r2SCAN+rVV10 predicts that a (001) slab of InHg2AgSe4 (space group No. 121) has an ionization potential (IP) of 5.52 eV.

r2SCAN gives a (010) slab of AlLiTe2 (space group No. 33) an ionization potential (IP) of 6.01 eV.

r2SCAN predicts that the (010) surface of Cs3Ag3Bi2 (space group Cmce) has an ionization potential (IP) of 2.02 eV.

r2SCAN predicts that a (001) slab of FeF3 (space group No. 51) has an ionization potential (IP) of 8.89 eV.

r2SCAN+rVV10 predicts that a (110) slab of SiO2 (space group No. 36) has an ionization potential (IP) of 7.54 eV. Experiment gives SiO2 (amorphous) an ionisation energy of 9.4 eV.

r2SCAN gives a (10-14) slab of TiAlCo3O8 (space group No. 166) (ISPIN = 1) an ionization potential (IP) of 5.83 eV.

r2SCAN predicts that the (101) surface of Ba2Mn2O5 (space group C2) has an ionization potential (IP) of 4.08 eV.

r2SCAN gives a (10-10) slab of wurtzite BeO an ionization potential (IP) of 7.35 eV.

r2SCAN gives a (001) slab of n = 2 Ruddlesden–Popper Ti2Sr3O7 an ionization potential (IP) of 4.03 eV.

r2SCAN gives a (001) slab of V2O5 (space group No. 12) an ionization potential (IP) of 9.56 eV.

r2SCAN+rVV10 gives a (111) slab of Ti2BaTe4 (space group No. 10) an ionization potential (IP) of 4.18 eV.

r2SCAN gives a (111) slab of FeMg2H6 (space group No. 225) (ISPIN = 1) an ionization potential (IP) of 4.41 eV.

r2SCAN+U predicts that the (110) surface of NiMn2O4 (space group P4122) has an ionization potential (IP) of 5.00 eV.

r2SCAN gives a (001) slab of Fe2Ca2SrO5Cl2 (space group No. 139) an ionization potential (IP) of 5.92 eV.

r2SCAN predicts that a (100) slab of Bi8Sr21Br18 (space group No. 225) has an ionization potential (IP) of 3.89 eV.

r2SCAN gives a (010) slab of RuFeSr2O6 (space group No. 12) an ionization potential (IP) of 5.14 eV.